Calculated properties

Within HSE06 on r2SCAN geometries, a Ga atom (bonded to 4 O; to 5 O without the defect; 2.73 Å from the defect) at interstitial H (charge +1; as a hydroxyl; nearest metals Ga at 2.3 Å, Zn at 2.4 Å, Zn at 2.4 Å, Ga at 2.7 Å and Ga at 3.0 Å) in amorphous In-Ga-Zn oxide (In:Ga:Zn = 1:4:1) (remark: such values missed their lab check; a learned potential made the glass) is found to have a ⁷¹Ga quadrupolar coupling constant C_Q of 27.3 MHz.

Within r2SCAN, a Ga atom (bonded to 4 O; 3.78 Å from the defect) at an O vacancy with one H 3.5 Å away (charge -1; as H on metal; the missing O was bonded to 2 Ga and 1 Zn; the metals nearest to the vacant site are Ga at 1.3 Å, Ga at 1.8 Å, Zn at 2.1 Å, Ga at 3.2 Å and Ga at 3.5 Å) in amorphous oxide of Ga and Zn in the atomic ratio 2:1 (remark: such values missed their lab check; a learned potential made the glass; metals trap two of the electrons; the sign means little, as η is near 1) is found to have a ⁷¹Ga quadrupolar coupling constant C_Q of -14.2 MHz and an electric field gradient asymmetry parameter of 0.90.

A Ga atom (bonded to 5 O at 1.83 to 2.17 Å) in amorphous oxide of In and Ga in the atomic ratio 1:5 (quenched sample no. 7, free of defects) was studied in r2SCAN with semicore states (remark: such values missed their lab check; a learned potential made the glass), where its ⁷¹Ga quadrupolar coupling constant C_Q equals 21.4 MHz.

A Ga atom (bonded to 4 O at 1.85 to 1.86 Å) in amorphous oxide of Ga and Zn in the atomic ratio 5:1 (quenched sample no. 7, free of defects) was studied in LAK on r2SCAN geometries (remark: such values missed their lab check; a learned potential made the glass), where its ⁷¹Ga quadrupolar coupling constant C_Q equals -9.3 MHz.